Calculated properties

Formula, Symmetry, System, Theory, Remark, ²⁹Si a_iso [MHz], Axial spin-dipolar term b of the ²⁹Si A-tensor (A∥ = a_iso + 2b) [MHz]
3C-SiC, F-43m, "B on C's site next to B on C's site, 3C polytype, charge +1, spin 1/2, about Cs symmetry, nucleus: Si with 2 C at 1.83 to 1.84 Å and 2 B at 1.98 Å, 1.98 Å from the atom with the most spin", PBEsol on HSE06 geometries, probably depends on the cell's size; the isotropic part lacks core polarization, 2.36, 1.25
diamond cubic Si, -, "B at a substitutional site adjacent to Se at a substitutional site, charge 0, spin 1/2, about Cs symmetry, nucleus: Si with 4 Si at 2.36 to 2.37 Å, 5.87 Å from the atom with the most spin, mean of 2 alike", r2SCAN on HSE06 geometries, probably depends on the cell's size; the isotropic part lacks core polarization, -15.3, -0.42
beta-Si3N4, No. 176, "Pb replacing Si, charge -1, spin 1/2, about Cs symmetry, nucleus: Si with 4 N at 1.66 to 1.76 Å, 3.22 Å from the atom with the most spin, mean of 2 alike", HSE06, this charge is never the stable one; the isotropic part lacks core polarization, 4.43, -1.16
zinc-blende Si0.5Ge0.5, No. 216, "Hg replacing Si, an ordered alloy, charge -1, spin 1/2, about Cs symmetry, nucleus: Si with 4 Ge at 2.38 to 2.41 Å, 6.2 Å from the atom with the most spin", DD-PBE0 on HSE06 geometries, sensitive to the k-mesh; the isotropic part lacks core polarization, -8.65, -3.04